Calculations on KAgC2 (P42/mmc) with DFT-HSE06 yield a density of 2.705 g/cm³, a mean distance to the nearest neighbour of 1.946 Å, a lattice constant a of 5.255 Å and a mean distance from the K site to its 8 nearest neighbours of 3.301 Å.

With AM05, we obtain for Pt2Pd3Si4 (P3m1) (on the lattice of Pt2Ni3Si4) a calculated band gap of 0.00 eV.

Calculations on the rubidium potassium hafnium chloride RbKHfCl₆ (I4̄, no. 82) with DFT-PBEsol (remark: without LO-TO splitting) yield a highest zone-center phonon of 326 cm⁻¹.

With r²SCAN+D3(BJ), we obtain for C₄H₆N₄O₃Se₂ (P1̄, no. 2) an electron effective mass of 2.74 electron masses.

Calculations on Hf₂Ir₂CoNiAl₂ (P4̄m2, no. 115) (ε_[100] = +1%, uniaxial) with DFT-PBEsol yield a volume of 14.6 Å³ per atom.

With DFT-HSE06, we obtain for ordered Cs₂CaCl₂I₀.₅Br₁.₅ (Amm2, no. 38) (ε_[010] = +0.5%, uniaxial) a longest distance from Cl to its first shell of neighbours of 2.738 Å and a mean transverse strain of -0.132 %.

Calculations on the aluminum titanium oxide Al₂Ti₂O₇ (C2/c, no. 15) (ε_[001] = +0.75%, uniaxial) with HSE06+BSE yield a binding energy of the lowest direct exciton of 1.520 eV, an energy of the lowest bright exciton of 3.932 eV and a refractive index at 589 nm with excitons of 2.026.

Calculations on Nb₂Cu intermetallic (P6₃/mmc, no. 194) (external pressure of 20 GPa) with WC yield a density of states within about 0.2 eV of the Fermi level of 0.843 states/eV per atom.